First-principles data

GePoO4 [I4_1/amd, tetragonal]
functional: DFT-r2SCAN
principal EFG component V_zz at the Ge site: -6.56 ×10²¹ V/m²
η of the EFG at Ge: 0.00
Ge quadrupolar coupling constant C_Q (absolute value): 31.1 MHz
maximum germanium nuclear quadrupole resonance (NQR) frequency: 5.18 MHz
principal EFG component V_zz at the Po site: -7.41 ×10²¹ V/m²
η of the EFG at Po: 0.00

In3VO6 [R-3, rhombohedral]
functional: r2SCAN+U
principal EFG component V_zz at the In site: -5.89 ×10²¹ V/m²
η of the EFG at In: 0.69
In quadrupolar coupling constant C_Q (absolute value): 110 MHz
maximum indium nuclear quadrupole resonance (NQR) frequency: 17.6 MHz

PdCuAg [Cmcm, orthorhombic]
functional: DFT-r2SCAN
principal EFG component V_zz at the Pd site: -2.80 ×10²¹ V/m²
η of the EFG at Pd: 0.03
Pd quadrupolar coupling constant C_Q (absolute value): 44.6 MHz
maximum palladium nuclear quadrupole resonance (NQR) frequency: 13.4 MHz
principal EFG component V_zz at the Cu site: 1.53 ×10²¹ V/m²
η of the EFG at Cu: 0.08

Nb4VSn2 [R-3m, rhombohedral]
functional: DFT-r2SCAN
principal EFG component V_zz at the V site: -4.05 ×10²¹ V/m²
η of the EFG at V: 0.00
V quadrupolar coupling constant C_Q (absolute value): 5.09 MHz
maximum vanadium nuclear quadrupole resonance (NQR) frequency: 1.09 MHz
principal EFG component V_zz at the Sn site: 2.75 ×10²¹ V/m²
η of the EFG at Sn: 0.00

Si(SO4)2 [C2/m, monoclinic]
functional: r2SCAN+rVV10
principal EFG component V_zz at the Si site: 3.26 ×10²¹ V/m²
η of the EFG at Si: 0.62
principal EFG component V_zz at the S site: -5.98 ×10²¹ V/m²
η of the EFG at S: 0.01
S quadrupolar coupling constant C_Q (absolute value): 10.0 MHz
maximum sulfur nuclear quadrupole resonance (NQR) frequency: 5.02 MHz

MgTi2Co2Ir2Al [P-4m2, tetragonal]
functional: DFT-r2SCAN
principal EFG component V_zz at the Mg site: 0.08 ×10²¹ V/m²
η of the EFG at Mg: 0.96
Mg quadrupolar coupling constant C_Q (absolute value): 0.404 MHz
maximum magnesium nuclear quadrupole resonance (NQR) frequency: 0.107 MHz
principal EFG component V_zz at the Al site: 0.04 ×10²¹ V/m²
η of the EFG at Al: 0.43

Fe3ZnC [R-3m, rhombohedral]
functional: DFT-r2SCAN
principal EFG component V_zz at the C site: -0.17 ×10²¹ V/m²
η of the EFG at C: 0.00

CuRhO2 [P63/mmc]
functional: DFT-r2SCAN
principal EFG component V_zz at the Cu site: -7.90 ×10²¹ V/m²
η of the EFG at Cu: 0.00
Cu quadrupolar coupling constant C_Q (absolute value): 42.0 MHz
maximum copper nuclear quadrupole resonance (NQR) frequency: 21.0 MHz
principal EFG component V_zz at the Rh site: 0.59 ×10²¹ V/m²
η of the EFG at Rh: 0.00

BaSr2Ga2Si2 [Immm, orthorhombic]
functional: DFT-r2SCAN
principal EFG component V_zz at the Ba site: 5.50 ×10²¹ V/m²
η of the EFG at Ba: 0.63
Ba quadrupolar coupling constant C_Q (absolute value): 31.4 MHz
maximum barium nuclear quadrupole resonance (NQR) frequency: 16.7 MHz
principal EFG component V_zz at the Sr site: -0.11 ×10²¹ V/m²
η of the EFG at Sr: 0.95

C36H26Cl2N2O8 [P-1]
functional: r2SCAN+rVV10
principal EFG component V_zz at the N site: 2.47 ×10²¹ V/m²
η of the EFG at N: 0.67
N quadrupolar coupling constant C_Q (absolute value): 1.22 MHz
maximum nitrogen nuclear quadrupole resonance (NQR) frequency: 1.12 MHz
principal EFG component V_zz at the Cl site: 34.5 ×10²¹ V/m²
η of the EFG at Cl: 0.15

TiRhPd2 [P4/mmm, tetragonal]
functional: DFT-r2SCAN
principal EFG component V_zz at the Pd site: -5.16 ×10²¹ V/m²
η of the EFG at Pd: 0.22
Pd quadrupolar coupling constant C_Q (absolute value): 82.3 MHz
maximum palladium nuclear quadrupole resonance (NQR) frequency: 24.5 MHz

YMn2AlO2(BO3)2 [Pc]
functional: r2SCAN+U
principal EFG component V_zz at the Y site: -8.02 ×10²¹ V/m²
η of the EFG at Y: 0.96
principal EFG component V_zz at the Al site: 2.30 ×10²¹ V/m²
η of the EFG at Al: 0.42
Al quadrupolar coupling constant C_Q (absolute value): 8.14 MHz
maximum aluminum nuclear quadrupole resonance (NQR) frequency: 2.37 MHz

La5Mg2Sn [I4/mmm, tetragonal]
functional: DFT-r2SCAN
principal EFG component V_zz at the Mg site: 0.80 ×10²¹ V/m²
η of the EFG at Mg: 0.24
Mg quadrupolar coupling constant C_Q (absolute value): 3.85 MHz
maximum magnesium nuclear quadrupole resonance (NQR) frequency: 1.14 MHz
principal EFG component V_zz at the Sn site: -4.37 ×10²¹ V/m²
η of the EFG at Sn: 0.00

Nb6CrRu5 [Cmmm, orthorhombic]
functional: DFT-r2SCAN
principal EFG component V_zz at the Cr site: -1.10 ×10²¹ V/m²
η of the EFG at Cr: 0.65
Cr quadrupolar coupling constant C_Q (absolute value): 4.00 MHz
maximum chromium nuclear quadrupole resonance (NQR) frequency: 2.14 MHz

LiTlPbF6 [P312]
functional: DFT-r2SCAN
principal EFG component V_zz at the Li site: -0.057 ×10²¹ V/m²
η of the EFG at Li: 0.00
Li quadrupolar coupling constant C_Q (absolute value): 0.055 MHz
maximum lithium nuclear quadrupole resonance (NQR) frequency: 0.028 MHz
principal EFG component V_zz at the Tl site: 7.67 ×10²¹ V/m²
η of the EFG at Tl: 0.00

La12Ir6Sn [Im-3]
functional: DFT-r2SCAN
principal EFG component V_zz at the La site: -8.22 ×10²¹ V/m²
η of the EFG at La: 0.85
La quadrupolar coupling constant C_Q (absolute value): 41.0 MHz
maximum lanthanum nuclear quadrupole resonance (NQR) frequency: 8.10 MHz
principal EFG component V_zz at the Sn site: 0.00 ×10²¹ V/m²